DFT results

cubic Cs2PbF6 (cesium lead fluoride) (space group #225) | DFT-r2SCAN | net magnetization 0.00 Bohr magnetons per atom
hexagonal Li-Pt-Be compound LiPt2Be (space group #187) | DFT-r2SCAN | net magnetization 0.00 Bohr magnetons per atom
tetragonal BaMgNi4P4 (barium magnesium nickel phosphide) (space group #123) | DFT-r2SCAN | net magnetization 0.00 Bohr magnetons per atom
tetragonal Na-Sn compound NaSn (space group #123) | r²SCAN+rVV10 | net magnetization 0.00 Bohr magnetons per atom
tetragonal ordered In0.5Ga0.5S (space group #140) | r²SCAN+rVV10 | net magnetization 0.00 Bohr magnetons per atom
monoclinic BeB2CN4 (space group #8) | r²SCAN+rVV10 | net magnetization 0.00 Bohr magnetons per atom
tetragonal HfTe (hafnium telluride) (space group #129) | DFT-r2SCAN | net magnetization 0.00 Bohr magnetons per atom
orthorhombic PbPtO3 (lead platinum oxide) (space group #63) | DFT-r2SCAN | net magnetization 0.00 Bohr magnetons per atom
CuZnSn3P5 (space group P21) | r²SCAN+rVV10 | net magnetization 0.00 Bohr magnetons per atom
rhombohedral TlSnF3 (thallium tin fluoride) (space group #160) | r²SCAN+rVV10 | net magnetization 0.00 Bohr magnetons per atom
orthorhombic MnCs2GeCl6 (space group #38) | r²SCAN+rVV10 | net magnetization 0.00 Bohr magnetons per atom
hexagonal Zr6MoSb2 (zirconium molybdenum antimonide) (space group #189) | DFT-r2SCAN | net magnetization 0.00 Bohr magnetons per atom
NaHSe (space group Pmc21) | DFT-r2SCAN | net magnetization 0.00 Bohr magnetons per atom
trigonal Ti3N2H (space group #164) | DFT-r2SCAN | net magnetization 0.00 Bohr magnetons per atom
tetragonal ZnCaNF (space group #129) | DFT-r2SCAN | net magnetization 0.00 Bohr magnetons per atom
CuSi2P3 (space group Imm2) | r²SCAN+rVV10 | net magnetization 0.00 Bohr magnetons per atom
CuAl5Se8 (space group F-43m) | DFT-r2SCAN | net magnetization 0.00 Bohr magnetons per atom
tetragonal BiF5 (bismuth fluoride) (space group #87) | DFT-r2SCAN | net magnetization 0.00 Bohr magnetons per atom
orthorhombic Cu-Zn compound Cu2Zn (space group #71) | DFT-r2SCAN | net magnetization 0.00 Bohr magnetons per atom
TiCu2P2 (space group P-3m1) | DFT-r2SCAN | net magnetization 0.00 Bohr magnetons per atom
TmSb (space group Fm-3m) | r²SCAN+rVV10 (remark: 4f moments left out) | net magnetization 0.00 Bohr magnetons per atom
orthorhombic MoSe2 (molybdenum selenide) (space group #58) | r²SCAN+rVV10 | net magnetization 0.00 Bohr magnetons per atom
rhombohedral NaInTa2S4 (sodium indium tantalum sulfide) (space group #166) | r²SCAN+rVV10 | net magnetization 0.00 Bohr magnetons per atom
cubic NiGeSe (space group #216) | DFT-PBEsol | net magnetization 0.00 Bohr magnetons per atom
tetragonal AuCl (gold chloride) (space group #141) | r²SCAN+D4 | net magnetization 0.00 Bohr magnetons per atom
Sr2YNbO6 (space group P21/c) | DFT-r2SCAN | net magnetization 0.00 Bohr magnetons per atom
orthorhombic Cs2Cu3InS4 (cesium copper indium sulfide) (space group #21) | DFT-r2SCAN | net magnetization 0.00 Bohr magnetons per atom
trigonal Cs3Sb2Br9 (space group #164) | r²SCAN+rVV10 | net magnetization 0.00 Bohr magnetons per atom
cubic K3TlF4 (potassium thallium fluoride) (space group #221) | DFT (LDA) | net magnetization 0.00 Bohr magnetons per atom
hexagonal Na-Sr-Bi compound NaSrBi (space group #194) | r²SCAN+rVV10 | net magnetization 0.00 Bohr magnetons per atom
tetragonal RbBF4 (space group #121) | r²SCAN+rVV10 | net magnetization 0.00 Bohr magnetons per atom
orthorhombic SbF3 (space group #20) | r²SCAN+rVV10 | net magnetization 0.00 Bohr magnetons per atom